Computed values

indium gallium zinc oxide in #10, v_O-v_Ga pair, with its cations ordered, on the O site with 2 Ga + 2 Zn neighbours at a mean 2.03 Å, net spin 1 μB at charge +2 and 2 μB at charge +1, in a metastable form at charge +1; HISS (remark: one charge is never the lowest (negative U); such barriers missed their lab check, and real ones can be far lower); classical capture barrier from the configuration-coordinate curves (hole capture at charge +1) 0.80 eV